Computed values

r2SCAN predicts that an O atom (bonded to 1 In and 3 Zn; 3.87 Å from the defect) at an O vacancy holding two H (charge 0; as two H on metals; the missing O was bonded to 1 In and 3 Zn; nearest metals In at 2.0 Å, Zn at 2.1 Å, Zn at 2.1 Å, Zn at 2.3 Å and In at 3.3 Å) in amorphous ternary oxide containing indium and zinc in a mole ratio of 1 to 3 (remark: not checked against measurements; a learned potential made the glass; with the core hole its sign may differ) has an O 1s XPS binding energy shift (initial-state approximation) referenced to the mean of all O sites in the defect-free film of 0.02 eV and a defect-induced initial-state shift in the O 1s binding energy of the same atom of -0.17 eV.

r2SCAN predicts that an O atom (bonded to 1 In and 3 Zn; 2.99 Å from the defect) at interstitial H (charge -1; as a hydroxyl; nearest metals Zn at 2.4 Å, Zn at 2.5 Å, Zn at 2.8 Å, Zn at 2.8 Å and Zn at 2.8 Å) in amorphous ternary oxide containing indium and zinc in a mole ratio of 1 to 1 (remark: not checked against measurements; a learned potential made the glass; it may ionize in a larger cell; metals trap two of the electrons, and in HSE06 such forms are almost never as stable as charge +1; without the cell's charged background, about 0.2 eV higher per unit of positive charge; with the core hole its sign may differ) has an O 1s XPS binding energy shift (initial-state approximation) referenced to the mean of all O sites in the defect-free film of 0.15 eV and a defect-induced initial-state shift in the O 1s binding energy of the same atom of 0.04 eV.